According to r²SCAN+rVV10, one Ar atom on free-standing graphene with a divacancy rebuilt as three pentagons and three heptagons (at the bottom of the physisorption potential well) has a distance along the surface normal from the sheet mid-plane of 3.25 Å, an in-plane distance from the defect centre of 1.93 Å, a q_Bader(Ar) of -0.01 e, a shortest guest–sheet Ar–C distance of 3.56 Å, a maximum atomic displacement in the sheet of 0.01 Å and a total magnetic moment of 0.00 Bohr magnetons. According to r²SCAN+rVV10, one He guest atom on free-standing monolayer h-BN with a double vacancy (two neighbouring atoms removed) (at the penetration transition state) has a distance along the surface normal from the sheet mid-plane of 0.00 Å, an in-plane distance from the defect centre of 0.58 Å, a q_Bader(He) of -0.02 e, a shortest guest–sheet He–N distance of 1.92 Å, a shortest guest–sheet He–B distance of 2.32 Å and a Δr_N, mean in-plane displacement of the nearest N atoms away from the guest of 0.43 Å.